First-principles data

- SrPd2Ge2 in I4/mmm: r²SCAN density of states within about 0.4 eV of the Fermi level 0.515 states/eV per atom